{"compound": "InGaZnO4 in the amorphous phase", "system": "O atom (bonded to 1 In, 2 Ga and 1 Zn; 3.63 Å from the defect) at an O vacancy (charge 0; the missing O was bonded to 1 In, 1 Ga and 2 Zn; nearest metals Ga at 1.8 Å, In at 2.3 Å, Zn at 2.5 Å, Zn at 2.5 Å and Zn at 3.2 Å)", "method": "DFT (r2SCAN)", "remark": "such values missed their lab check; a learned potential made the glass", "C_Q(¹⁷O) [MHz]": -1.21, "asymmetry parameter η of the electric field gradient tensor": 0.17}